Mn substituting for Mo in Mo3Te4 (R-3) (1 in 12) was studied in vdW-DF2, where its calculated largest spacing between adjacent energy levels near the Fermi level equals 0.334 eV and its calculated E$_{LUMO}$ − E$_{HOMO}$ equals 0.000 eV. When undoped Mo3Te4 (hR15, R-3) is measured, the band gap is 0 eV (a metal, no gap).
A freestanding sheet of ordered Hf$_{0.6}$Zr$_{0.4}$Se$_{2}$ was studied in MS1, where its ionization potential (IP) equals 5.7 eV.